First-principles data

Q: What does r2SCAN give for the (11-20) surface of CdSiCTe in R3m (7.8 Å film)?
A: The average nearest-neighbor distance ⟨dNN⟩ is 2.067 Å, the separation of the film's two opposite outermost atomic planes is 6.216 Å and the separation of the closest pair of atoms is 1.720 Å.

Task: estimate the PBE result for a thin (0001)-oriented layer of AuMg3 (about 13 Å thick, with Ag for the outermost Mg).
Answer: average nearest-neighbor distance ⟨dNN⟩ 2.705 Å, vertical distance between the top and bottom atoms 11.07 Å and nearest-neighbour distance from a substitution site to the rest of the slab 2.696 Å